DFT results

compound	space group	system	theory	remark	result	measured
MoVN2	No. 156	-	LDA	-	density of states within about 0.4 eV of the Fermi energy 0.393 states/eV per atom	-
AlGaNAs	No. 156	neutral arsenic vacancy defect (next to 3 Al and 1 Ga), 32-atom cell, from the pure elements	PBEsol	-	ΔE_f 1.26 eV	-
VBiO4	No. 125	(100) surface plane, 5.6 Å film	PBEsol	-	nearest-neighbor distance averaged over all atoms 1.803 Å; slab thickness between the outermost nuclei 4.645 Å; minimum distance between any two atoms 1.653 Å	-
BaSrTiSnO6	Pmmm	-	TPSS	doubtful: it includes the strain energy of another functional's geometry	ΔH_mix relative to Ba2TiSnO6 (P4/mmm) and Sr2TiSnO6 (P4/mmm) 2.567 meV per atom	-
SnS2	No. 141	chlorine dopant on a sulfur site, 1 in 16	PBE	-	energy of substitution -0.50 eV	-
ordered MgS0.5Se0.5	No. 119	chlorine dopant on a sulfur site, 1 in 8	revPBE	doubtful: it includes the strain energy of another functional's geometry	energy of substitution 1.63 eV	-
ordered Hf0.5Zr0.5O2	No. 7	(010) surface plane, 15.7 Å film	PBEsol	-	IP 7.31 eV	-
ordered Hf0.25Ti0.75O2	No. 8	nitrogen dopant on an oxygen site (site 2 of 8), 4.17% N	PBEsol	-	cell spin magnetic moment 1 μ_B; maximum local spin moment 0.492 μ_B	-
InGaAsSb	R3m	(11-20) surface, 8.8 Å film	PBE	-	IP 4.74 eV	-
Nb4CN4	No. 87	-	PBE	-	calculated density 6.974 g/cm³; nearest-neighbor distance averaged over all atoms 2.111 Å; unit-cell edge length a 7.027 Å; unit cell dimension c 4.240 Å; average distance from N to its 4 nearest neighbors 2.167 Å; average distance from C to its 4 nearest neighbors 2.094 Å	-
willemite-II Si3N4	No. 220	-	PBE0	-	theoretical maximum bandgap in the neighbourhood of the Fermi energy 6.269 eV; theoretical E_gap (HOMO-LUMO) 6.269 eV	Si3N4 (amorphous): band gap 5.0 eV (298 K)
β-Ga2Se3	Cc	neutral Se vacancy (site 3 of 3), 30-atom cell, Se-rich	PBE+rVV10L	doubtful: it includes the strain energy of another functional's geometry	ΔE_f 2.46 eV	-
L12 Ni3Fe	Pm-3m	(111) surface, 8.1 Å film	PBEsol	-	total magnetic moment per atom 1.17 μ_B/atom	-
TaTiN2	No. 164	-	PBE	-	unit-cell edge length a 2.935 Å; unit cell dimension c 5.594 Å	-
chalcopyrite AlCuSe2	-	neutral aluminum-on-selenium antisite, 32-atom cell, from the pure elements	PBEsol	-	ΔE_f 3.68 eV	-
ordered Ga0.2Al0.8As	No. 160	germanium dopant on an arsenic site (site 2 of 5), 1 in 15	PBE	doubtful: it includes the strain energy of another functional's geometry	energy of substitution 1.83 eV	-